{"formula": "a free-standing (011) film of 8 cation layers cut from polar orthorhombic (Pca21) Hf0.5Zr0.5O2", "case": "polar axis c, Hf and Zr in alternate planes, with 1 × (O replaced by NH) on each face per 37 Å² cell, faces named by its polarization as cut", "xc": "PBEsol on r²SCAN+rVV10 geometries", "remark": "not checked against measurements; the film left that phase as it relaxed, and what it became depends on the search", "excess energy per surface area (mean of both faces, relative to the crystal and free NH3 and H2O at 0 K) [J/m²]": 1.753, "energy relative to the bulk monoclinic (P21/c) phase and free NH3 and H2O at 0 K [meV per cation]": 567.9}
{"formula": "gaseous RuFCl2⁻", "case": "quintet, anion of: dichlorofluororuthenium", "xc": "ωB97X-D3(BJ)", "Ru-F distance [Å]": 1.982, "Ru-Cl distance (center to ligand) [Å]": 2.357, "Cl-Ru-Cl angle [degrees]": 121, "Cl-Ru-F angle [degrees]": 120}
{"formula": "gas-phase reaction SbH2(NCO) → SbH + HNCO", "xc": "CCSD(T)//PBE0-D3(BJ)", "remark": "not checked against measurements", "reaction enthalpy at 298 K [kJ/mol]": 103.6}
{"formula": "amorphous In-Ga-Zn oxide (In:Ga:Zn = 1:3:6)", "case": "Zn atom (bonded to 4 O at 1.93 to 2.08 Å), defect-free, quenched sample 4", "xc": "HSE06 on r²SCAN geometries", "remark": "such values missed their lab check; a learned potential made the glass", "quadrupole coupling C_Q of ⁶⁷Zn [MHz]": 19.3}
{"formula": "intermediate in the aqueous cleavage of the Ge-Ge bond of Ge(GeH3)3-GeH3 (a cluster model of germanium) by HF2⁻", "case": "3 further explicit waters, etchant at 1 mol/L, direct path with no adduct; at this point: with the bond broken and a new group on the center", "xc": "B3LYP-D4/C-PCM", "Ge-Ge distance (bond to the leaving group) [Å]": 3.627, "Ge-F distance (new bond) [Å]": 1.929, "angle between the new bond and the bond to the leaving group [degrees]": 167}
{"formula": "the gas-phase reaction AsMe2(SiH3) → AsMe2 + SiH3", "xc": "ωB97M-V//PBE0-D3(BJ)", "bond dissociation enthalpy at 298 K [kJ/mol]": 263.4, "Gibbs energy of reaction at 298 K and 1 bar [kJ/mol]": 216, "Gibbs energy of reaction at 500 K and 1 bar [kJ/mol]": 184, "Gibbs energy of reaction at 700 K and 1 bar [kJ/mol]": 152}
{"formula": "reaction of SiH(OH)2-NHSiH3 (SiN cluster model) with liquid water to break the Si-N bond", "case": "3 further explicit waters, in pure water, direct path with no adduct", "xc": "ωB97M-V/C-PCM//B3LYP-D4", "remark": "this method missed its lab check; the change with temperature is unreliable; ωB97M-V's Si-N barriers are far below those from measured etch rates", "log10 of the Eyring rate per bond in s⁻¹ (80 °C, in pure water)": -1.6, "log10 of the Eyring rate per bond in s⁻¹ (160 °C, in pure water)": -0.3}
{"formula": "polar orthorhombic (Pca21) ZrO2 with Ga on 6.25% of the cation sites and compensating vacancies on 1.56% of the O sites", "case": "(001) film at -1% biaxial strain, one quasi-random Zr30Ga2O63 cell", "xc": "HSE06 on r²SCAN+rVV10 geometries", "remark": "not checked against measurements", "calculated band gap (counting any defect levels) [eV]": 5.2}
{"formula": "amorphous In-Ga-Zn-O (In:Ga:Zn = 1:3:2)", "case": "O atom (neighbours Ga at 1.86 Å (which has 3 O), Ga at 1.88 Å (4 O), In at 2.23 Å (5 O); 3.09 Å from the defect) at an O vacancy (charge +1; the missing O was bonded to 1 In, 1 Ga and 1 Zn; nearest metals Ga at 1.7 Å, Zn at 2.0 Å, In at 2.5 Å, Ga at 3.1 Å and In at 3.4 Å)", "xc": "HSE06 on r²SCAN geometries", "remark": "not checked against measurements; a learned potential made the glass; this form is never the stable one in HSE06", "isotropic ¹⁷O hyperfine coupling [MHz]": -50.2, "principal ¹⁷O hyperfine value (smallest in size) [MHz]": -35.3, "principal ¹⁷O hyperfine value (middle in size) [MHz]": -35.7, "principal ¹⁷O hyperfine value (largest in size) [MHz]": -79.6}
{"formula": "InGaZnO4 (R3m) with [Hf_Ga] = 7.7×10²⁰ cm⁻³ (6.25% of all Ga sites)", "case": "crystal with Ga and Zn in separate layers, periodic array of neutral dopants, at the undoped r2SCAN lattice, no spin-orbit coupling", "xc": "TASK on r²SCAN geometries", "remark": "the same calculation in HSE06 missed its lab check", "optical effective mass along c (undoped host with as many electrons in rigid bands) [m_e]": 0.414, "optical effective mass perpendicular to c (undoped host with as many electrons in rigid bands) [m_e]": 0.396}
{"formula": "single Mo adatom on the Cu(100) surface whose outermost layer is one-quarter Pd", "xc": "transition-state theory on r²SCAN+rVV10", "remark": "not checked against measurements; the added element's arrangement is assumed", "rate per path of hopping in the easiest direction (25 °C) [s⁻¹]": 68000, "rate per path of hopping in the easiest direction (100 °C) [s⁻¹]": 2.3e+06, "rate per path of hopping in the easiest direction (250 °C) [s⁻¹]": 1.3e+08, "rate per path of hopping in the easiest direction (400 °C) [s⁻¹]": 1.2e+09}
{"formula": "gas-phase ion-pair formation e⁻ + Se(OMe)2 → Se(OMe)⁻ + OCH3⁺ (rearranged) + e⁻", "xc": "B2GP-PLYP-D3(BJ)//ωB97X-D3(BJ)", "remark": "not checked against measurements", "thermochemical threshold energy at 0 K [eV]": 7.80}
{"formula": "a bilayer of α-In2Se3 (fourfold side down) on α-In2Se3 (fourfold side up) in AcBbA AbBcA stacking", "case": "at -2% biaxial strain, sites lettered from the bottom, anions in capitals", "xc": "HSE06-D3(BJ) on r²SCAN+rVV10 geometries", "remark": "not checked against measurements; a layer's own planes slip at some shifts, so it may keep its form only by symmetry; sensitive to the layer spacing, which this method didn't relax", "energy relative to AcBbA BcCaB stacking [meV per unit cell]": 132.31}
{"formula": "amorphous In-Ga-Zn-O (In:Ga:Zn = 1:1:4)", "case": "Zn atom (bonded to 4 O; 3.82 Å from the defect) at interstitial H (charge -1; as a hydroxyl; nearest metals Zn at 2.2 Å, Zn at 2.4 Å, Zn at 2.4 Å, Ga at 2.6 Å and In at 2.9 Å)", "xc": "r²SCAN", "remark": "such values missed their lab check; a learned potential made the glass; it may ionize in a larger cell; metals trap two of the electrons, and in HSE06 such forms are almost never as stable as charge +1; the sign means little, as η is near 1", "quadrupole coupling C_Q of ⁶⁷Zn [MHz]": 23.7, "field-gradient asymmetry η": 0.94}
{"formula": "gas-phase dissociative ionization e⁻ + ReO(NMe2) → ReO⁺ + NMe2 + 2 e⁻", "xc": "ωB97M-V//ωB97X-D3(BJ)", "remark": "not checked against measurements; a ground state's spin is unsure", "thermochemical threshold energy at 0 K [eV]": 12.50}
{"formula": "coincidence interface of RuAl(110) with Si-terminated 3C-SiC(111)", "case": "matched at 13:20 surface cells, rotated by 16.1°, SiC strained by 0.8% and -1.3%", "xc": "r²SCAN+rVV10", "remark": "the same calculation in r2SCAN missed its lab check; an idealized interface; its electronic or magnetic state is unsure", "work of adhesion [J/m²]": 4.27}
{"formula": "Ta((CH3)3CN)(N(CH3)2) adsorbed on Si-terminated TaSi2(10-12)", "xc": "rev-vdW-DF2", "remark": "this method missed its lab check", "formation energy (against Ta(s), CH4(g), NH3(g) and H2(g)) [eV]": 1.99}
{"formula": "dissociation of adsorbed CH3CHCH3 into CH3CCH3* and H* on Si-terminated NiSi2(111)", "xc": "harmonic transition-state theory on optB88-vdW//rev-vdW-DF2", "remark": "the same calculation in rev-vdW-DF2 missed its lab check on barriers", "log10 of the forward rate constant in s⁻¹ (200 °C)": -5.1, "log10 of the forward rate constant in s⁻¹ (300 °C)": -2.0, "log10 of the forward rate constant in s⁻¹ (400 °C)": 0.2, "log10 of the backward rate constant in s⁻¹ (300 °C, per site at unit coverages)": 7.1}
{"formula": "hydroxylated monoclinic-phase ZrO2 (-111), bridging OH site density 4.5 per nm²", "case": "reaction O-H* + Hf(NEtMe)4 → O-Hf(NEtMe)3* + HNEtMe (first ligand exchange), 1.33 nm² cell", "xc": "r²SCAN+rVV10", "length of the new Hf-O bond in the product [Å]": 2.27}
{"formula": "clean amorphous InGaZnO4", "case": "N atom (bonded to 2 C and In, and to Ga of the surface) of intact adsorbed In(NMe2)3, coverage 0.86 per nm²", "xc": "PBEsol ΔSCF on r²SCAN+rVV10 geometries", "remark": "not checked against measurements; one small patch, and a learned potential made the glass", "core-level N 1s binding-energy shift (relative to N bonded to 2 C and In in gaseous In(NMe2)3) [eV]": 0.89}
{"formula": "amorphous In-Ga-Zn-O (In:Ga:Zn = 5:1:6)", "case": "O atom (bonded to 4 Zn; 3.10 Å from the defect) at an O vacancy holding one H (charge +1; as H on metal; the missing O was bonded to 2 In and 2 Zn; nearest metals Zn at 1.9 Å, In at 2.0 Å, In at 2.2 Å, Zn at 2.4 Å and Zn at 3.0 Å)", "xc": "r²SCAN", "remark": "such values missed their lab check; a learned potential made the glass", "quadrupole coupling C_Q of ¹⁷O [MHz]": -1.55, "field-gradient asymmetry η": 0.12}
{"formula": "(2×2)-O_fcc/Ir(111) at θ_O = 0.25", "case": "surface Ir atom (bonded to O and 9 Ir; 1.2 Å below the surface's top heavy atom; one of 12 alike)", "xc": "PBEsol ΔSCF on r²SCAN+rVV10 geometries", "core-level Ir 4f7/2 binding energy (from the Fermi level, calibrated to one measured line) [eV]": 60.71, "core-level Ir 4f7/2 binding-energy shift (relative to the substrate's own line) [eV]": -0.10}
{"formula": "isolated Cu(ads) at step B (triangular microfacet) of Ru(0001)", "xc": "RPBE", "remark": "the same calculation in r2SCAN+rVV10 missed its lab check on barriers", "hopping barrier on the upper terrace [eV]": 0.106, "hopping barrier along the step's foot [eV]": 0.424, "barrier for descending the step by a hop, from its upper edge [eV]": 0.472, "Ehrlich-Schwoebel barrier by a hop (descent saddle less terrace saddle) [eV]": 0.427, "barrier for descending the step by exchange, from its upper edge [eV]": 1.149, "Ehrlich-Schwoebel barrier by exchange (descent saddle less terrace saddle) [eV]": 1.104}
{"formula": "alpha-Al2O3", "sg": "R-3c", "case": "N on O's site next to a vacancy of Al, in its lowest form at each charge", "xc": "DD-r²SCAN", "remark": "its two charges lie on unlike sites or axes; not checked against measurements", "transition level above valence band (-1/-3) [eV]": 4.00, "pressure coefficient of the transition level's height above the valence band (-1/-3) [meV/GPa]": 15, "pressure coefficient of the transition level's depth below the conduction band (-1/-3) [meV/GPa]": 35}
{"formula": "Heusler LiIrGa2", "case": "(110) top surface, current in that plane and perpendicular to [1-10], single crystal with fully diffuse surfaces", "xc": "r²SCAN + a Boltzmann size-effect model", "remark": "not checked against measurements; its bulk resistivity comes from a calculation that missed its lab check", "thin-film resistivity at 295 K (5 nm thick) [μΩ cm]": 26.2, "thin-film resistivity at 295 K (10 nm thick) [μΩ cm]": 21.9, "thin-film resistivity at 295 K (20 nm thick) [μΩ cm]": 19.6}
{"formula": "wurtzite CoO(0001) with 5.7 bridging OH per nm² (a model of cobalt's native oxide)", "case": "HfCl4 adsorbed on a full inhibitor layer of acetic acid (bound by AcOH + OH* → C2H3O2* + H2O; 5.7 per nm²), 1.40 nm² cell", "xc": "rev-vdW-DF2//r²SCAN+rVV10", "remark": "not checked against measurements; includes a rearrangement of the surface; this method nearly closes the oxide's gap", "molecular adsorption energy (negative if bound) [eV]": -0.28}
{"formula": "amorphous In-Ga-Zn-O (In:Ga:Zn = 2:1:1)", "case": "Zn atom (bonded to 4 O; to 5 O without the defect; 2.11 Å from the defect) at an O vacancy (charge 0; the missing O was bonded to 3 In and 1 Zn; nearest metals In at 1.8 Å, In at 2.0 Å, Zn at 2.1 Å, In at 2.6 Å and Ga at 3.3 Å)", "xc": "LAK on r²SCAN geometries", "remark": "such values missed their lab check; a learned potential made the glass", "quadrupole coupling C_Q of ⁶⁷Zn [MHz]": 15.2}
{"formula": "amorphous In-Ga-O with In:Ga = 1:2", "case": "In atom (bonded to 5 O; to 6 O without the defect; 3.62 Å from the defect) at an O vacancy holding one H (charge +1; as H on metal; the missing O was bonded to 4 In; nearest metals In at 2.1 Å, In at 2.2 Å, In at 2.3 Å, Ga at 3.3 Å and In at 3.6 Å)", "xc": "r²SCAN", "remark": "not checked against measurements; a learned potential made the glass; without the cell's charged background, about 0.2 eV higher per unit of positive charge; with the core hole its sign may differ", "initial-state In 1s binding-energy shift (relative to its element's mean in the defect-free film) [eV]": 0.23, "initial-state In 1s binding-energy shift (relative to the same atom without the defect) [eV]": -0.07}
{"formula": "the gas-phase ion-pair formation e⁻ + ZnFCl → ZnCl⁺ + F⁻ + e⁻", "xc": "ωB97M-V//ωB97X-D3(BJ)", "remark": "not checked against measurements", "thermochemical threshold energy at 0 K [eV]": 10.70}
{"formula": "H/Si(110) (H-capped everywhere but the reacting site)", "case": "band of the rock of SiH3 bonded to Si (mixed with the motion of the slab's own bonds; 2 modes per cell) at the reacting site after the step SiH3Cl(g) → SiH3* + Cl* (at two bonded surface atoms (bare Si and bare Si)), 1.3 nm² cell", "xc": "rev-vdW-DF2", "remark": "the product may have lower forms", "harmonic wavenumber (intensity-weighted mean) [cm-1]": 516}
{"formula": "planar-constrained layered hexagonal phase of GaN with scandium occupying entire c-axis columns at a cation fraction of 41.7%", "case": "stress-free, Ga28Sc20N48 cell", "xc": "r²SCAN+rVV10", "lattice constant a [Å]": 3.485, "lattice constant c [Å]": 4.520}
{"formula": "bare Rh(111)", "case": "N atom (bonded to H, C and N, and to Rh of the surface) of intact adsorbed benzotriazole, coverage 1.01 per nm²", "xc": "PBEsol ΔSCF on r²SCAN+rVV10 geometries", "remark": "its lab check passed, but had no case like this", "core-level N 1s binding energy (from the Fermi level, calibrated to one measured line) [eV]": 400.38}